Sc2La [Fd-3m] by PBE → mean density of states in a window of roughly ±0.2 eV centred on EF 3.681 states/eV per atom
Hf5CN4 [R-3m], -3.6% biaxial strain in the (0001) plane by MS2 → mean density of states in a window of roughly ±0.2 eV centred on EF 0.259 states/eV per atom